Computed values

1. zinc-blende InP (F-43m), B on In's site next to interstitial H, charge 0, spin 1/2, about C3v symmetry, nucleus: In with 4 P at 2.54 to 2.55 Å, 2.54 Å from the atom with the most spin, mean of 3 alike: HSE06 (remark: this charge is never the stable one; the isotropic part lacks core polarization) isotropic part of the ¹¹⁵In hyperfine interaction -79.8 MHz, anisotropic ¹¹⁵In hyperfine interaction constant b (A∥ = a + 2b) -1.95 MHz
2. bixbyite In2O3 (Ia-3), Mo on In's site, charge +2, spin 1/2, on the In site with 6 O at a mean 2.19 Å, about C2 symmetry, nucleus: In with 6 O at 2.11 to 2.29 Å, 3.39 Å from the atom with the most spin, mean of 2 alike: DD-PBE0 on HSE06 geometries (remark: the isotropic part lacks core polarization) isotropic part of the ¹¹⁵In hyperfine interaction 204 MHz, anisotropic ¹¹⁵In hyperfine interaction constant b (A∥ = a + 2b) 5.25 MHz